Calculated properties

Task: estimate the DFT-PBEsol result for K2TaNbO6 (P4/mmm) (+3% shear strain between [110] and [001]) (remark: doubtful).
Answer: average electron effective mass 0.40 m_e

In the lab, unstrained SiC (α, P63mc) shows an electron mass of 0.6 m_e (averaged effective mass).
Task: estimate the DFT-PBE result for 24R-SiC (+1.5% uniaxial strain along [11-20]).
Answer: average electron effective mass 0.43 m_e

Q: What does DFT-PBEsol give for ScGa2AlO6 (#146)?
A: The average electron effective mass is 0.36 m_e.

Task: estimate the DFT-PBE result for Cd5S3Se2 (#8) (-3% biaxial strain in the (001) plane).
Answer: average electron effective mass 0.09 m_e

Task: estimate the DFT-PBEsol result for Ga3Al2As5 (#44).
Answer: average electron effective mass 0.06 m_e

Task: estimate the DFT-PBE result for a free-standing 2D crystal of PbBr2.
Answer: average electron effective mass 0.33 m_e

Task: estimate the GLLB-SC result for InGaSe2 (#156) (+1.5% biaxial strain in the (0001) plane).
Answer: average electron effective mass 0.12 m_e

Experimentally, InP (F-43m) has an electron mass of 0.077 m_e (conductivity).
Task: estimate the DFT-PBE result for zinc-blende InP (F-43m).
Answer: average electron effective mass 0.06 m_e

Task: estimate the DFT-PBEsol result for Mg2CdCaS4 (#8).
Answer: average electron effective mass 0.25 m_e

Task: estimate the WC result for a free-standing 2D crystal of TiSn3S8.
Answer: average electron effective mass 0.39 m_e

Task: estimate the DFT (LDA) result for Bi2Se2ICl (#31).
Answer: average electron effective mass 0.31 m_e

Task: estimate the DFT-PBEsol result for GaAlN2 (#156) (+0.5% biaxial strain in the (0001) plane).
Answer: average electron effective mass 0.23 m_e